Computed values

Task: estimate the r2SCAN molecular dynamics result for the recoil ejection of HfCl3 from the surface of amorphous HfO₂ with 2 Cl substituted for each O at 7.5 per nm², from the bare surface (1.19 nm² cell, 0 K, one simulation of a 4.456 eV kick along the outward normal to the whole HfCl₃ unit, which is anchored by 3 Hf-Cl bonds and whose Hf sits 1.39 Å below the top atom) (remark: a learned potential made the glass).
Answer: emission angle θ with respect to the surface normal as the HfCl₄ comes clear 37 degrees, lateral kinetic energy of HfCl₄ as it clears the surface 0.54 eV, rovibrational kinetic energy of HfCl₄ as it clears the surface 0.08 eV, total kinetic energy of the slab atoms at the moment the HfCl₄ comes clear 0.61 eV and largest slab-atom displacement at the moment the ejected HfCl₄ comes clear 4.55 Å

Task: estimate the r2SCAN molecular dynamics result for the recoil ejection of AlF from the surface of fluorinated α-Al2O3(0001), with 15.3 bridging F per nm², then modified (O replaced by 2 F: 0.7 per nm²) (1.37 nm² cell, 0 K, one simulation of a 17.78 eV kick along the outward normal to the whole AlF unit, which is anchored by 3 Al-F bonds and whose Al sits 1.63 Å below the top atom).
Answer: emission angle θ with respect to the surface normal as the AlF₂ comes clear 9 degrees, lateral kinetic energy of AlF₂ as it clears the surface 0.04 eV, rovibrational kinetic energy of AlF₂ as it clears the surface 3.61 eV, total kinetic energy of the slab atoms at the moment the AlF₂ comes clear 1.55 eV and largest slab-atom displacement at the moment the ejected AlF₂ comes clear 0.71 Å